Computed values

[DFT-PBEsol] Hf2Li [I4/mmm, No. 139], on the lattice of Hf2Ag: density of electronic states g(E) within roughly 0.2 eV on either side of the Fermi level = 0.566 states/eV per atom, average Fermi velocity = 3.898 10⁵ m/s
[DFT (r2SCAN)] cubic NbC: density of electronic states g(E) within roughly 0.2 eV on either side of the Fermi level = 0.353 states/eV per atom, average Fermi velocity = 8.446 10⁵ m/s
[GFN1-xTB (tight binding)] Si7Ge3Sn4 [Imm2, No. 44], +0.5% uniaxial strain along [010]: volume = 25.2 Å³/atom
[hybrid DFT (HSE06)] ordered Hf0.5Ti0.5VO4 [Imm2, No. 44], -0.8% biaxial strain in the (001) plane: highest spin magnetic moment among all atomic sites = 0.788 μB